Simulation summary

[r2SCAN] CaC2-type BaO2, +2.4% shear strain between [001] and [110]: energy relative to the unstrained cell = 0.929 meV/atom, shear stress = 0.750 GPa
[PET-OMat-S (machine-learned potential)] monoclinic ordered Cs0.5K0.5HS in Pm: formation energy = -0.8 eV/atom
[PBEsol] hexagonal Hf2 Mo1 P5 Ta2 in P-6m2: elastic constant C33 = 385.3 GPa, elastic constant C44 = 170.8 GPa, Poisson's ratio (Hill average) = 0.257, longitudinal speed of sound in a polycrystal = 5.717 km/s, transverse speed of sound in a polycrystal = 3.267 km/s, elastic Debye temperature = 428.8 K
[r2SCAN] orthorhombic S2 Si1 in Pna2_1: lowest optical phonon at the zone centre (negative if imaginary) = 95.18 cm⁻¹